Computed values

Pt$_2$In$_3$, film, in (0001) orientation,, ~11 Å thick, outermost In replaced by Ga by DFT-PBEsol (remark: doubtful) => vacuum work function 4.83 eV